First-principles data

PtNi2 in I4/mmm by PBE -> total magnetic moment per atom 0.5 μB/atom